monoclinic C$_2$N$_3$Ti$_8$ (C2/m), at p = 3 GPa
functional: DFT-HSE06
density of states N(E) averaged over approximately E$_F$ ± 0.4 eV: 0.370 states/eV per atom

orthorhombic iridium nickel silicide (Ir$_3$NiSi$_2$) (Ibam)
functional: DFT-HSE06
density of states N(E) averaged over approximately E$_F$ ± 0.4 eV: 0.374 states/eV per atom